With GGA-PBEsol, we obtain for Hf3WO8 (P1) (remark: doubtful) a near-Fermi-level density of states (DOS, window half-width ≈ 0.4 eV) of 0.394 states/eV per atom.

Calculations on Sb substituting for Se (next to 1 Pt and 2 Sn) in SnPtSe4 (P2/m) (1 in 16) with LDA (remark: doubtful: it includes the strain energy of another functional's geometry) yield a substitution energy of 0.9 eV.